With SOGGA, we obtain for Ba$_3$SrLa$_4$N$_4$Se$_4$ (P1) a calculated band gap of 1.09 eV.
Calculations on Zr$_5$In (Cmmm) with MACE-MPA-0 (machine-learned potential) yield a formation energy of -0.15 eV/atom.
With HSE06, we obtain for the (100) surface plane of Mo$_2$Rh$_2$Pt$_5$ (C2/m) (16.5 Å thick) (remark: doubtful: it includes the strain energy of another functional's geometry) a surface energy of 2.30 J/m2.
With rev-vdW-DF2, we obtain for Sc$_4$Rh$_2$PdZn (R$\bar{3}$m) a density of states within about 0.4 eV of the Fermi level of 0.621 states/eV per atom.
Calculations on HMgOF (Pmn21) with r2SCAN yield a formation energy of -2.64 eV/atom.
With MACE-MPA-0 (machine-learned potential), we obtain for neutral Mn on the B site (Mn$_\text{B}$) (next to 2 B, 2 Co, 4 Fe and 2 Mn) in MnFe$_6$CoB$_4$ (Cmm2) (36-atom cell, chemical potentials of the pure elements) a formation energy of 2.48 eV.
With PBEsol+D3(BJ), we obtain for the (001) surface of SrO2 (Immm) (9.7 Å film) an ionization energy of 3.36 eV.
Calculations on the (100) surface of tetragonal zircon BiVO4 (I41/amd) (7.3 Å film) with HSE06 yield a calculated band gap of 4.46 eV.
Calculations on Ba$_2$CaRuO$_6$ (I4/m) with PBEsol+DMFT (remark: not the ground state) yield a largest lasting moment of a d shell in the paramagnet of 1.334 μB and a largest instantaneous moment of a d shell of 2.050 μB.
With PET-MAD-S 1.6 (machine-learned potential), we obtain for Cu$_4$Hf$_2$Se$_5$S (Pm) a shear modulus (Hill average) of 22.21 GPa, a Young's modulus (Hill average) of 56.72 GPa, a highest zone-centre vibration of the computed cell of 325.9 cm⁻¹, an energy of mixing from Cu2HfS3 and Cu2HfSe3 in the P21/m structure of -0.274 meV/atom, a Poisson's ratio (Hill average) of 0.277 and a longitudinal speed of sound in a polycrystal of 3.246 km/s.
With r²SCAN+rVV10, we obtain for Ge$_2$BiGaTe$_5$ (R3m) a lattice constant a of 4.171 Å and a lattice constant c of 52.32 Å.
With HISS+SOC, we obtain for Mg$_2$Pb$_3$S$_3$Se$_2$ (R3m) a calculated smallest direct gap of 1.151 eV and a hole mass (harmonic mean over directions) of 0.217 m_e.
With r²SCAN+rVV10, we obtain for the (110) surface of NaCuC2 (P4/mmm) (7.9 Å film) an ionization energy of 5.25 eV.
With PBEsol, we obtain for a substitutional Ta impurity at the Nb site (Ta$_\text{Nb}$) in NbW$_4$Mo (Amm2) (site fraction 1/6) a density of states within about 0.4 eV of the Fermi level of 0.435 states/eV per atom.
Calculations on the (110) surface plane of BaSn$_2$O$_3$ (C2/c) (5.0 Å thick) with HISS+SOC yield an ionization energy of 5.39 eV.
Calculations on NbRu2RhAl2 (P4mm) with r²SCAN+SOC (remark: doubtful: it includes the strain energy of another functional's geometry) yield a formation energy of -0.73 eV/atom.
Calculations on a neutral Te vacancy (V$_\text{Te}$) (next to 1 Mg and 3 Zn) in MgZn$_4$S$_3$Te$_2$ (Cm) (30-atom cell, chemical potentials of the pure elements) with HSE06 (remark: doubtful: it includes the strain energy of another functional's geometry) yield a formation energy of 2.74 eV.
Calculations on a neutral Si vacancy (9-fold site) in Co6ZrSi4 (P-6m2) (33-atom cell) with r2SCAN yield a mean outward shift of the defect site's first shell of neighbours of -0.108 Å and a largest shift of a host atom of 0.172 Å.
With r2SCAN, we obtain for the (10-10) surface of TiCu2 (P6/mmm) (10.9 Å film) a surface energy of 2.30 J/m2.
Calculations on Rb substituting for Ba (6-fold site) in Ba2TiO4 (P21/c) (1 in 8) with vdW-DF-cx yield a net spin moment of the cell of 1 μB and a largest spin moment on one atom of 0.394 μB.
With LDA, we obtain for a substitutional Sn impurity at the In site (Sn$_\text{In}$) in TiIrRhIn (I$\bar{4}$m2) (site fraction 1/8) a density of states within about 0.4 eV of the Fermi level of 0.431 states/eV per atom.
Calculations on a neutral P vacancy (V$_\text{P}$) in Ag$_3$PSe$_4$ (P$\bar{4}$3n) (32-atom cell, chemical potentials of the pure elements) with r²SCAN+D4 (remark: doubtful: the cell's symmetry or starting geometry may have kept it from a lower structure) yield a formation energy of 3.02 eV.
With r2SCAN, we obtain for the (11$\bar{2}$0) surface plane of Ca$_2$LaAg$_2$Ge$_2$ (R$\bar{3}$m) (11.4 Å thick) a surface energy of 0.96 J/m2.
With vdW-DF2, we obtain for Cr$_2$Pd$_3$Pt$_5$ (Pm) (remark: not the ground state; doubtful: it includes the strain energy of another functional's geometry) a formation energy of -0.03 eV/atom.